First-principles data

| formula | symmetry | case | theory | result | lab value |
|---|---|---|---|---|---|
| orthorhombic BaSrRu₂O₆ | Imm2 | - | SevenNet-0 (machine-learned potential) | volume 13 A^3/atom | - |
| monoclinic NiPdGe₂ | P2₁/m | - | PBE | volume 15 A^3/atom | - |
| trigonal MgZnO₂ | P3m1 | under biaxial strain of +3% in the (0001) plane, other dimensions fixed | mBJ | electron effective mass 0.43 m_0 | - |
| monoclinic Ca₂VN₃ | C2/c | - | HSE06 | theoretical lowest direct bandgap 2.877 eV | - |
| SnGeSiN4 | Pm | - | PET-OMat-S (machine-learned potential) | formation energy per atom -0.3 eV/atom | - |
| trigonal HgCdSe₂ | P3m1 | using the HgZnSe₂ cell parameters | PBEsol | average nearest-neighbor distance 2.544 angstrom; average distance from the Cd site to its 4 nearest neighbors 2.538 angstrom | - |
| collinsite (Ca₂MgH₄P₂O₁₀) | - | under biaxial strain of -2% in the (001) plane | PBEsol | electron effective mass 0.48 m_0 | - |
| rutile SnO2 | P42/mnm | +1% biaxial strain in the (001) plane | PBE | electron effective mass 0.16 m_0 | unstrained SnO2 (P42/mnm): electron mass 0.3 m_e (density-of-states) |